1. clean Co(0001), Cl atom (bonded to 3 Co of the surface) of the adsorbed product of the step TiCl4 → TiCl3* + Cl*, adsorbed at a surface density of 1.19 × 10¹⁴ per cm²: r²SCAN on r²SCAN+rVV10 geometries (remark: the product may have lower forms) atoms-in-molecules (AIM) charge on Cl in the ground state -0.54 e, final-state partial charge on Cl from Bader analysis, including the charge of the core hole -0.04 e, gain in QTAIM electron population of the adsorbate due to the core hole (exaggerates the charge transfer) 0.58